DFT results

Crystal & Space group & Method & Result \\
\hline
Fe1 Li2 O12 W3 & P-1 & r2SCAN+U & shear modulus G 54 GPa; E-modulus 137 GPa \\
Ba5 Bi1 F21 Mo4 O8 & P1 & r²SCAN & E_form -3.15 eV atom⁻¹ \\
C8 Mo2 N7 Pt1 Ta8 W6 & P-6m2 & r²SCAN & volumetric mass density 14.84 g/cm3; energy above the lowest-energy combination of other phases 45 meV per atom; E_coh 7.64 eV atom⁻¹; density of states at the Fermi energy 0.18 per eV per atom \\
K8Sr8PbSn7HCl38F & P1 & r2SCAN+rVV10 & energy above the lowest-energy combination of other phases 31 meV per atom \\